DFT results

Formula	Symmetry	Functional	Result
2H-NbSe2	P63/mmc	r2SCAN+rVV10	rms displacement along one axis at 0 K (Nb) 0.035 Å; rms displacement along one axis at 0 K (Se) 0.039 Å
CdInSbTe	R3m, no. 160	r2SCAN+rVV10	rms displacement along one axis at 0 K (Cd) 0.049 Å; rms displacement along one axis at 0 K (In) 0.044 Å; rms displacement along one axis at 0 K (Sb) 0.042 Å; rms displacement along one axis at 0 K (Te) 0.042 Å
euclase (BeAlSiO₄(OH))	-	r2SCAN	rms displacement along one axis at 0 K (Be) 0.058 Å; rms displacement along one axis at 0 K (Al) 0.042 Å; rms displacement along one axis at 0 K (H) 0.140 Å; rms displacement along one axis at 0 K (Si) 0.038 Å; rms displacement along one axis at 0 K (O) 0.051 Å
BaFe₂(P₂O₇)F₂	Pmmn, no. 59	r2SCAN+U	rms displacement along one axis at 0 K (Ba) 0.039 Å; rms displacement along one axis at 0 K (Fe) 0.044 Å; rms displacement along one axis at 0 K (P) 0.040 Å; rms displacement along one axis at 0 K (O) 0.058 Å; rms displacement along one axis at 0 K (F) 0.069 Å
ZrRhSn	P6̄2c, no. 190	r2SCAN	rms displacement along one axis at 0 K (Zr) 0.038 Å; rms displacement along one axis at 0 K (Rh) 0.036 Å; rms displacement along one axis at 0 K (Sn) 0.034 Å
CuTa2O6	P-1	r2SCAN	rms displacement along one axis at 0 K (Cu) 0.043 Å; rms displacement along one axis at 0 K (Ta) 0.027 Å; rms displacement along one axis at 0 K (O) 0.056 Å
Heusler Ru₂VGa	-	r2SCAN	rms displacement along one axis at 0 K (Ru) 0.031 Å; rms displacement along one axis at 0 K (V) 0.040 Å; rms displacement along one axis at 0 K (Ga) 0.036 Å
Ba₂CuTeO₆	P1̄, no. 2	r2SCAN	rms displacement along one axis at 0 K (Ba) 0.038 Å; rms displacement along one axis at 0 K (Cu) 0.041 Å; rms displacement along one axis at 0 K (Te) 0.029 Å; rms displacement along one axis at 0 K (O) 0.061 Å